Computed values

RbCaSbBr6 in P-31c by PET-OMat-S (machine-learned potential) → v_t (polycrystal) 1.124 km s⁻¹, Debye temperature (elastic) 108.6 K